Simulation summary

ωB97M-V/SMD//B3LYP-D4 with no outer waters gives aqueous [Mn(C2O4)(OH)(H2O)3]⁻ (octahedral, sextet, ligand bound by 2 carboxyl O; ligand, in any protonation state: oxalate) an intrinsic atomic orbital charge on Mn of 1.42 e, an intrinsic atomic orbital charge on the oxalate ligand of -1.80 e, a mean intrinsic atomic orbital charge per water ligand of 0.06 e, an intrinsic atomic orbital charge on the hydroxide ligand of -0.81 e, an intrinsic atomic orbital charge on the most positive H of 0.427 e and a spin population on Mn of 4.78.